According to DFT-PBEsol, Lu substituting for Zr in tetragonal ZrOS [P4/nmm] (1 in 8) has a substitution energy of 0.64 eV. At the DFT-PBE level, Au_Zn in BeZnO₂ [I4̄2d, #122] (1 in 10) shows a substitution energy of 4.65 eV. At the PBE+D3(BJ) level, As_Sb in Bi₅Sb₃ [R3m, #160] (1 in 12) shows a substitution energy of 0.12 eV. At the DFT-PBEsol level, C substituting for N (site 2 of 4) in YSc7N8 [P2/m] (1 in 16) shows a substitution energy of 4.12 eV.